We ran TASK on Hg2Sn2Bi3As (space group C2) and found that its average DOS within approximately ±0.4 eV of the Fermi level is 0.089 states/eV per atom. When TiSn3Se8 (space group P2/m) is calculated with LDA, the average DOS within approximately ±0.4 eV of the Fermi level is 0.324 states/eV per atom. When WZr4TiN6 (space group P4mm) (on the lattice of HfZr4TiN6) is calculated with r2SCAN, the average DOS within approximately ±0.4 eV of the Fermi level is 0.437 states/eV per atom. We ran LDA on ordered HfPtZn0.5Hg0.5 (space group P-1) and found that its average DOS within approximately ±0.4 eV of the Fermi level is 0.432 states/eV per atom. When Hf6Al3CN2 (space group C2/m) is calculated with WC, the average DOS within approximately ±0.4 eV of the Fermi level is 0.321 states/eV per atom. We ran HSE12 on ordered Ba0.5Sr0.5GaAl (space group P4mm) and found that its average DOS within approximately ±0.4 eV of the Fermi level is 0.198 states/eV per atom. When ordered SrMg0.5Cd1.5InSn (space group C2) is calculated with PBEsol, the average DOS within approximately ±0.4 eV of the Fermi level is 0.266 states/eV per atom, the highest Γ-point phonon frequency of the simulation cell is 225.3 cm⁻¹ and the energy relative to the composition-weighted average of SrMg2InSn and SrCd2InSn in their I4mm forms is -5.967 meV per atom. We ran MS-B86bl on LuPd2Ag (space group C2/m) and found that its average DOS within approximately ±0.4 eV of the Fermi level is 0.367 states/eV per atom. When Yb4AgPt3Sb4 (space group P-43m) is calculated with r2SCAN (remark: doubtful), the average DOS within approximately ±0.4 eV of the Fermi level is 5.310 states/eV per atom. When BaSr2NbSn2O9 (space group P3m1) is calculated with LDA (remark: doubtful: a missing or small moment may come from starting with too little spin, or none), the average DOS within approximately ±0.4 eV of the Fermi level is 0.357 states/eV per atom. When ordered K1.5Na0.5N2Cl (space group Cm) is calculated with PBEsol, the average DOS within approximately ±0.4 eV of the Fermi level is 0.469 states/eV per atom, the G_H is 10.51 GPa, the E_VRH is 26.90 GPa, the highest Γ-point phonon frequency of the simulation cell is 1892 cm⁻¹, the energy relative to the composition-weighted average of K2N2Cl and Na2N2Cl in their C2/m forms is 10.99 meV per atom and the Voigt-Reuss-Hill Poisson ratio ν_VRH is 0.280. We ran optB88-vdW on YPb2 (space group P21/m) (remark: doubtful) and found that its average DOS within approximately ±0.4 eV of the Fermi level is 0.572 states/eV per atom. When La5YAu4Hg2 (space group I4mm) is calculated with WC, the average DOS within approximately ±0.4 eV of the Fermi level is 0.963 states/eV per atom. When Nb9Fe2Ru (space group C2/m) is calculated with BEEF-vdW, the average DOS within approximately ±0.4 eV of the Fermi level is 0.848 states/eV per atom and the energy relative to the composition-weighted average of Nb3Ru and Nb3Fe in their P4/mmm forms is 4.585 meV per atom. We ran PBEsol on InGa5P3Bi3 (space group P3m1) and found that its average DOS within approximately ±0.4 eV of the Fermi level is 0.208 states/eV per atom. When SrLaPt4 (space group C2/m) is calculated with SG4, the average DOS within approximately ±0.4 eV of the Fermi level is 0.651 states/eV per atom. We ran r2SCAN on Ba2CrNbS5O (space group I4mm) (remark: not the ground state) and found that its average DOS within approximately ±0.4 eV of the Fermi level is 0.161 states/eV per atom, its spin polarization P close to the Fermi level is 3.67 %, its highest Γ-point phonon frequency of the simulation cell is 642.2 cm⁻¹ and its maximum spin magnetic moment on a single atom is 2.708 μB. When Ta2WB6 (space group R-3m) is calculated with WC, the average DOS within approximately ±0.4 eV of the Fermi level is 0.370 states/eV per atom. We ran HSE12s on Y6PO12 (space group R-3) and found that its average DOS within approximately ±0.4 eV of the Fermi level is 0.365 states/eV per atom. When Ni2PdInSn2 (space group Imma) is calculated with HISS, the average DOS within approximately ±0.4 eV of the Fermi level is 0.223 states/eV per atom and the energy relative to the composition-weighted average of Ni3InSn2 and Pd3InSn2 in their P6/mmm forms is 25.89 meV per atom. When MoPtO4 (space group I41md) is calculated with r2SCAN, the average DOS within approximately ±0.4 eV of the Fermi level is 0.551 states/eV per atom. We ran v2-sregTM on Si2GeP4 (space group Imma) and found that its average DOS within approximately ±0.4 eV of the Fermi level is 0.381 states/eV per atom. We ran r2SCAN on Pd2PtTe3Se3 (space group R3) and found that its average DOS within approximately ±0.4 eV of the Fermi level is 0.388 states/eV per atom, its highest Γ-point phonon frequency of the simulation cell is 199.7 cm⁻¹ and its energy relative to the composition-weighted average of PdTeSe and PtTeSe in their P3m1 forms is 3.473 meV per atom. When ordered Cd0.75Hg0.25TlCl (space group I-42m) (+2.4% biaxial strain in the (001) plane) is calculated with r2SCAN (remark: doubtful), the average DOS within approximately ±0.4 eV of the Fermi level is 0.088 states/eV per atom. When ZrSnPt3Se10 (space group P3m1) is calculated with rVV10, the average DOS within approximately ±0.4 eV of the Fermi level is 0.221 states/eV per atom, the G_H is 23.95 GPa, the E_VRH is 61.18 GPa, the C11 is 128.5 GPa, the C12 is 41.90 GPa and the C13 is 25.28 GPa. We ran r2SCAN on ReSeS (space group P2/m) and found that its average DOS within approximately ±0.4 eV of the Fermi level is 0.324 states/eV per atom. When Al3Co4Si4 (space group I-43m) (on the lattice of Mg3Co4Si4) is calculated with MS-B86bl, the average DOS within approximately ±0.4 eV of the Fermi level is 0.419 states/eV per atom. We ran r2SCAN on K3WS4 (space group I-43m) and found that its average DOS within approximately ±0.4 eV of the Fermi level is 0.543 states/eV per atom. When HfNbTiN3 (space group P312) is calculated with r2SCAN, the average DOS within approximately ±0.4 eV of the Fermi level is 0.514 states/eV per atom. We ran HSE06 on MgMn2Au2Sn (space group Imm2) (remark: not the ground state; doubtful: it relaxed to a cell whose proportions differ from the given one's by over 8%) and found that its average DOS within approximately ±0.4 eV of the Fermi level is 0.348 states/eV per atom, its spin polarization P close to the Fermi level is -33.37 %, its maximum spin magnetic moment on a single atom is 4.523 μB and its energy relative to the composition-weighted average of MgMn4Sn and MgAu4Sn in their F-43m forms is -894.0 meV per atom. We ran rev-vdW-DF2 on TiNbWAl (space group Cmm2) and found that its average DOS within approximately ±0.4 eV of the Fermi level is 0.590 states/eV per atom. We ran PBEsol on Y3AlO (space group Pm-3m) and found that its average DOS within approximately ±0.4 eV of the Fermi level is 0.567 states/eV per atom.